Computed values

amorphous SiO₂ surface model (OH coverage = 4.1 nm⁻²), band of the O-H stretch of hydrogen-bonded OH bonded to Si (the lower in wavenumber of 2 such; one mode per cell), A_cell = 1.5 nm² | r2SCAN+rVV10 (remark: such values missed their lab check in r2SCAN+rVV10; one small patch, and a learned potential made the glass; rough for a hydrogen-bonded group) | Morse-corrected vibrational frequency: 3196 cm^-1
hydroxylated monoclinic HfO₂(001) (bridging OH density 7.6 nm⁻²), band of the O-H stretch of hydrogen-bonded OH bonded to two Hf (the higher in wavenumber of 2 such; one mode per cell) at the reacting site after the step O-H* + HfCl4 → O-HfCl3* + HCl, A_cell = 1.1 nm² | r2SCAN+rVV10 (remark: such values missed their lab check in r2SCAN+rVV10; the product may have lower forms; rough for a hydrogen-bonded group) | Morse-corrected vibrational frequency: 3322 cm^-1
hydroxylated α-Al₂O₃(0001) slab bearing 15.3 bridging OH per square nanometer of surface, band of the O-H stretch of hydrogen-bonded OH bonded to two Al (the lower in wavenumber of 2 such; one mode per cell) at the reacting site after the step O-H* + Hf(OMe)4 → O-Hf(OMe)3* + MeOH, A_cell = 1.4 nm² | r2SCAN+rVV10 (remark: such values missed their lab check in r2SCAN+rVV10; the product may have lower forms; rough for a hydrogen-bonded group) | Morse-corrected vibrational frequency: 3014 cm^-1
a-Si₃N₄ with NH₂ and NH surface densities of 4.3 and 4.3 nm⁻², band of the antisymmetric N-H stretch of weakly hydrogen-bonded NH2 bonded to Si (mixed with the symmetric N-H stretch of hydrogen-bonded NH2 bonded to Si; one mode per cell), A_cell = 1.2 nm² | r2SCAN+rVV10 (remark: such values missed their lab check in r2SCAN+rVV10; one small patch, and a learned potential made the glass; rough for a hydrogen-bonded group) | Morse-corrected vibrational frequency: 3358 cm^-1
saturated AlN(101̄0) with one Al–NH₂ bond per topmost Al and one N–H bond per topmost N, band of the symmetric N-H stretch of weakly hydrogen-bonded NH2 bonded to Al (6 modes per cell) at the reacting site before the step N-H* + MoO2Cl2 → N-MoO2Cl* + HCl, A_cell = 0.9 nm² | r2SCAN+rVV10 (remark: rough for a hydrogen-bonded group) | Morse-corrected vibrational frequency: 3279 cm^-1